Calculated properties

Sc-doped Σ9 (221)[11̄0] symmetric tilt grain boundary in bcc Mo, solute coverage 1.12 atoms/nm² by RPBE (remark: the same calculation in r2SCAN missed its lab check) -> segregation energy from its most stable site in bulk Mo (negative if bound) (most stable site) -1.25 eV